[r2SCAN+rVV10] LuMg2InO2(PO4)2 in P21/c: net spin moment = 0.0 μB per atom